* NiTe2O6F2 (P-3): r²SCAN+rVV10 (remark: doubtful) hole mass (harmonic mean over directions) 3.679 m_e